Compound, Symmetry, System, Functional, Remark, Result
cubic scandium sesquioxide, -, "N_O, total magnetic moment 0 μB for q = +1 and 1 μB for q = 0", r2SCAN, "a lower electronic state was found; the carrier changes its orbital on the way; one vibration describes it poorly; from an extrapolated curve; such barriers missed their lab check, and real ones can be far lower", classical capture barrier from the configuration-coordinate curves (electron capture at charge +1) 0.01 eV
clean C54 TiSi2(001) surface, -, "surface Ti atom (bonded to 8 Si, and to 5 C of the adsorbate; 0.4 Å above the adsorbate-free surface's top heavy atom) beside intact adsorbed HfCp(NMe2)3, surface coverage 0.64 nm⁻²", PBEsol ΔSCF on r2SCAN+rVV10 geometries, "its lab check passed, but had no case like this; the thin slab distorts; the surface is metastable, as it has a lower form; partly dissociated, with a bond stretched by over 18%; its calibration, in a metal, may not carry over; at best metastable, as a reacted form is lower", "core-level Ti 2p3/2 binding energy (from the Fermi level, calibrated to one measured line) 454.23 eV"
aluminium nitride, -, "Be_Al-Ti_Al complex, charge +1, spin 1/2, about Cs symmetry, nucleus: Al with 4 N at 1.87 to 1.89 Å, 1.89 Å from the atom with the most spin", r2SCAN on HSE06 geometries, -, quadrupole coupling eQVzz/h of ²⁷Al 4.21 MHz; net spin on the atom (in its Voronoi cell) -0.003 electrons
2H-MoSe2 (P63/mmc) with Br on 1% of the Se sites (3.2×10²⁰ cm⁻³), -, "bulk layered crystal, periodic array of neutral dopants, at the undoped r2SCAN+rVV10 lattice, no spin-orbit coupling", r2SCAN on r2SCAN+rVV10 geometries, the same calculation in HSE06 missed its lab check, computed change in the band gap on doping (between the host-like band edges) -0.034 eV
rhodium monosilicide, Pnma, "Br_i diffusion, Br on the Si site with that atom kicked out in the ground state, along the fastest diffusion direction, [010], HBr and H2 at 1 bar each, assuming a dilute solution and no compound formation", RPBE + harmonic transition-state theory on rescaled r2SCAN geometries and vibrations, "not checked against measurements; the lowest interstitial has a host atom off its site, which may take a high barrier to reach; the small cell strains the interstitial, raising its energy; the small cell strains the saddle, raising its energy; a lower path may have been missed", log10 of the permeability in atoms/(m s) (100 °C) -91.7; log10 of the permeability in atoms/(m s) (400 °C) -43.3; log10 of the permeability in atoms/(m s) (800 °C) -20.8
the reaction Ru(cyclo[C(CH2CH2)CHCHCHCH])(dmpd)* → Ru(dmpd)* + cyclo[C(CH2CH2)CHCHCHCH]* on Ru(10-11), -, "dmpd: 2,4-dimethylpentadienyl", harmonic transition-state theory on r2SCAN+rVV10//rev-vdW-DF2, "the same calculation in rev-vdW-DF2 missed its lab check on barriers; an adsorbate's ring lies on the surface, and has nearly left its metal", log10 of the forward rate constant in s⁻¹ (200 °C) 10.0; log10 of the forward rate constant in s⁻¹ (300 °C) 10.5; log10 of the forward rate constant in s⁻¹ (400 °C) 10.9
amorphous SiO2 slab carrying 4.1 F atoms per nm² of surface, -, "etch step (*O)SiF3 + HCl(g) → *OH + SiClF3(g) (HCl breaking the last Si-O back bond; once the site has reacted with 2 HF), reacting Si initially has nearest neighbors F at 1.56, 1.57 and 1.57 Å and O at 1.60 Å and loses its bond to the one at 1.60 Å, 1.45 nm² cell", r2SCAN+rVV10, "one edge is a state of the slab's back; one patch of a glass that a learned potential made; one site of one small amorphous model; the surface is metastable, as it has a lower form", "computed gap of the thin slab with its surface states (before the step) 6.56 eV; computed gap of the thin slab with its surface states (at the transition state) 6.42 eV; computed gap of the thin slab with its surface states (after the step, with any gaseous product gone) 6.50 eV"
pristine (0001) facet of Co, -, "ordered monolayer of the phosphonic acid C12H24F3O3P (R-PO(OH)2 → RPO3H* + ½ H2, R = 12,12,12-trifluorododecyl), 4.76 molecules per square nanometre, with 1 in the computational cell", rev-vdW-DF2, -, number of gauche bonds in the tails 0 per cell; mean number of bonds to the surface 2 per molecule; mean bond length from the molecule's O to the surface's Co 2.05 Å
InAlP2, P-4m2, Pd on Al's site, HSE06, -, emission width at 300 K (electron capture at charge 0) 0.25 eV
zinc monoxide, -, "Ag_Zn-Li_Zn complex, charge -1, spin 1/2, about Cs symmetry, nucleus: O with 3 Zn at 1.93 to 1.97 Å and 1 Ag at 2.09 Å, 2.09 Å from the atom with the most spin", r2SCAN on HSE06 geometries, -, quadrupole coupling eQVzz/h of ¹⁷O -1.13 MHz; net spin on the atom (in its Voronoi cell) 0.111 electrons
gallium monoarsenide, -, "Rh_Ga, most favourable atomic arrangement for each defect charge", r2SCAN, -, "isotropic principal value of the elastic dipole (positive if it expands the crystal) (charge -1, Fermi level at the valence band top) -0.3 eV"
the reaction Ni(iPr-amd)2* → Ni(CH3CH(CH3)NC(CH2)NCH(CH3)CH3)(iPr-amd)* + H* on Ni/Si-terminated NiSi(111) precovered with 3.9 I per nm², -, "1.54 nm² cell, iPr-amd: N,N'-diisopropylacetamidinate", harmonic transition-state theory on r2SCAN+rVV10//rev-vdW-DF2, "the same calculation in rev-vdW-DF2 missed its lab check on clean surfaces' barriers; the barrier may be too high, as the path starts above the reactants' lowest state; may be too fast, as any rise to the separated fragments isn't counted", "log10 of the forward rate constant in s⁻¹ (200 °C) -4.8; log10 of the forward rate constant in s⁻¹ (300 °C) -1.8; log10 of the forward rate constant in s⁻¹ (400 °C) 0.4; log10 of the reaction probability per collision from the gas (300 °C, if the layer doesn't block it) -7.9"
N_C defect near the polar-face SiO2/4H-SiC interface, -, "in 4H-SiC, 1.5 Å from Si-face SiO2/4H-SiC(0001) interface 1, site coordinated by 4 Si", HSE06, one site in one model; this method missed its lab check, transition level above valence band of 4H-SiC (+1/0) 3.09 eV; transition level below conduction band of 4H-SiC (+1/0) 0.05 eV; transition level above valence band of amorphous SiO2 (+1/0) 5.25 eV; transition level below conduction band of amorphous SiO2 (+1/0) 2.22 eV
otherwise bare Si(001)-2×1, -, "reaction Br* + H* → HBr(g) (recombinative desorption) at facing atoms of two dimer rows (Si-Br and Ge-H), computational cell spanning 2.36 nm^2", r2SCAN+rVV10, "its k-points omit Γ, so the gap may be too wide", computed gap of the thin slab with its surface states (before the step) 0.59 eV
reaction IrCp(CO)2* → Ir(cyclo[CCHCHCHCH])(CO)2* + H* on Ir(111) precovered with 1.2 (Cp) per nm², -, periodic surface cell of 1.61 square nanometres, rev-vdW-DF2, -, C-H distance in the transition state (breaking bond) 1.43 Å; magnitude of the transition state's imaginary frequency (rigid slab) 673 cm-1; net Bader charge on the adsorbate in the transition state -0.33 e; zero-point correction to the forward barrier -0.14 eV
hydroxylated hexagonal La2O3(0001) with a surface OH concentration of 10.0 × 10¹⁴ cm⁻², -, "Cl atom (in Cl5Si2; bonded to Si; accepting an H bond from O; one of 4 alike) of the adsorbed product of the step O-H* + Si2Cl6 → O-Si(SiCl3)Cl2* + HCl (SiCl3 = trichlorosilyl), surface coverage 0.83 nm⁻²", r2SCAN+rVV10, "one of several forms of this termination; the surface is metastable, as it has a lower form; the product may have lower forms", bond length Cl-Si 2.14 Å; hydrogen-bond length from H to its acceptor (accepted from O) 2.33 Å; height above the adsorbate-free surface's top heavy atom 2.2 Å